Computed values

compound	space group	case	functional	remark	result
tetragonal CoNi4	I4/m	(101) surface, 8.8 Å film	hybrid DFT (HSE06)	doubtful: it includes the strain energy of another functional's geometry	surface energy 1.9 J/m2
orthorhombic Co2Pt2Cu	Imm2	-	hybrid DFT (HSE06)	-	net moment 0.9 μB/atom